Calculated properties

compound & space group & case & theory & result \\
\hline
In4GaAs5 & I-4m2 & (100) surface, 6.4 Å film & MACE-MPA-0 (machine-learned potential) & surface energy per unit area 0.50 J m-2 \\
Zr4PtGa & I422 & Y replacing Zr (YZr), 1 of 16 replaced & BEEF-vdW & electronic DOS in a window of about ±0.4 eV centered on the Fermi energy 1.148 states/eV per atom \\